DFT results

- TS2 for Si–N bond cleavage in Si(NH$_{2}$)$_{2}$F–NHSiH$_{3}$ (silicon nitride cluster model) by HF$_{2}$⁻ in water, no further explicit waters, etchant at 1 mol/L, associative path; at this point: H transfer: ωB97M-V/SMD//B3LYP-D4 Wiberg bond index of the Si–N bond to the leaving group 0.65, IAO partial charge of the central Si 1.81 e, IAO-derived partial atomic charge on the N being displaced -1.20 e
- β-gallium oxide, Na$_\text{Ga}$ defect, charge -1, spin 1/2, on the Ga site with 6 O at a mean 2.00 Å, about C1 symmetry, nucleus: Ga with 6 O at 1.94 to 2.05 Å, 2.05 Å from the atom with the most spin: DFT-HSE06 (remark: the isotropic part lacks core polarization) ⁶⁹Ga isotropic hyperfine coupling -43.1 MHz, Ga-69 dipolar hyperfine constant A$_{dip}$ (A∥ = A$_{iso}$ + 2A_dip) -0.27 MHz
- Si(110) surface with every top-layer atom capped by a single H, recoil ejection of H from the surface, kick along the outward normal to the H atom, which has 1 H-Si bond to the surface and is outermost, 1.25 nm² cell at 0 K: DFT-r2SCAN (remark: this method missed its lab check on differences between elements' cohesive energies) energy required to fully detach neutral H without re-optimisation of any atomic positions 3.49 eV
- hydroxylated monoclinic ZrO2(-111), with 4.5 bridging OH per nm², reaction O-H* + MoCp2H2 → O-MoH(C5H5)2* + H2 (MoCp2H2 = bis(cyclopentadienyl)dihydridomolybdenum), 1.33 nm² cell: ωB97M-V//r2SCAN+rVV10 (remark: r2SCAN+rVV10 missed its lab check on barriers; includes a rearrangement of the surface) E$_{a}$ from the adsorbed state 2.21 eV
- β-Si3N4(0001) with 6.0 OH and 6.0 NH per nm², reaction O-H* + Mo(C6H6)2 → O-Mo(C6H6)(C6H6·H)*, 1.50 nm² cell, gas at 10 Pa: transition-state theory on rev-vdW-DF2//r2SCAN+rVV10 (remark: this method missed its lab check on sticking probabilities; a lower path may exist; a structure isn't fully relaxed; the slab has a lower form) log10 of forward reaction events per site per second at 250 °C, disregarding the reverse reaction -9.1
- Al (aluminum) (Fm$\bar{3}$m, cubic), freestanding (110) thin film (t = 0.42 nm), 3 atomic layers, 300 K, current along [001]: PBEsol on rescaled r2SCAN geometries (remark: not checked against measurements) width-normalized ballistic conductance at ΔE$_{F}$ = -0.2 eV 6.71 G₀/nm, width-normalized ballistic conductance at ΔE$_{F}$ = -0.1 eV 6.71 G₀/nm, width-normalized ballistic conductance at ΔE$_{F}$ = +0.1 eV 6.80 G₀/nm, width-normalized ballistic conductance at ΔE$_{F}$ = +0.2 eV 7.10 G₀/nm
- a-InGaZnO$_{4}$, O atom (bonded to 1 Ga and 2 Zn; 2.74 Å from the defect) at an O vacancy holding two H (charge +2; as one H on metal and a hydroxyl; the missing O was bonded to 2 Ga and 1 Zn; nearest metals Ga at 1.8 Å, Ga at 1.9 Å, Zn at 2.5 Å, Zn at 3.9 Å and Ga at 3.9 Å): HSE06 on r2SCAN geometries (remark: such values missed their lab check; a learned potential made the glass) ¹⁷O quadrupolar coupling constant C_Q 6.13 MHz
- interface model of monoclinic HfO$_{2}$(001) on a-SiO$_{2}$, O atom (bonded to 1 Si at 1.61 Å and 1 Hf at 1.98 Å with an angle of 124°; 3.6 Å from the defect's centre; 0.1 Å into the amorphous SiO2 from the interface) at an O vacancy (charge -2; 1.8 Å into the monoclinic HfO2 from the interface) in a stack: PBEsol ΔSCF on HSE06 geometries (remark: atoms' shifts narrowly missed their lab check; one small model of the interface; includes this model's interface dipole) E$_{B}$(O 1s) − mean E$_{B}$(O 1s, interior of defect-free monoclinic HfO$_{2}$) -0.39 eV, initial-state component of the O 1s CLS vs. the mean line in the interior of pristine m-HfO$_{2}$ -1.00 eV, O 1s final-state shift relative to the mean line of the defect-free monoclinic HfO$_{2}$ interior 0.61 eV
- methyl-functionalized amorphous SiO$_{2}$ (model of SiOCH) with 2.8 Si-CH$_{3}$/nm² and 1.4 OH/nm², reaction OH* + APTES → C9H22NO3Si* + H2O (APTES = (3-aminopropyl)triethoxysilane), 1.45 nm² cell: r2SCAN+rVV10 (remark: one patch of a glass that a learned potential made; the slab may have a lower form) H–O separation at the saddle point for the bond that forms 1.21 angstrom, Si–N separation at the saddle point for the bond that forms 1.83 angstrom, N–H separation at the saddle point for the bond that breaks 1.31 angstrom, Si–O separation at the saddle point for the bond that breaks 1.93 angstrom, lower bound on the saddle-point imaginary frequency 1090 cm-1
- appearance of F⁺ from gaseous TeHF under electron impact (co-products: TeH + 2 e⁻): ωB97M-V//ωB97X-D3(BJ) (remark: not checked against measurements) reaction threshold energy from thermochemistry at 0 K 20.78 eV
- the gas-phase dissociative ionization e⁻ + AlCl(OtBu) → AlCl⁺ + OtBu + 2 e⁻: PBE0-D3(BJ)//ωB97X-D3(BJ) (remark: not checked against measurements) reaction threshold energy from thermochemistry at 0 K 12.01 eV
- clean (111) surface of rhodium, surface Rh atom (bonded to 9 Rh, and to Nb of the adsorbate; 0.1 Å above the adsorbate-free surface's top heavy atom) beside reacted NbCl5 (split into Cl4Nb (on Rh) and Cl (on Rh)), coverage 1.01 per nm²: r2SCAN+rVV10 (remark: other products may be lower) shortest Rh–Rh bond 2.66 angstrom, longest Rh–Rh bond length 2.76 angstrom, Rh–Nb bond length to the adsorbate 2.30 angstrom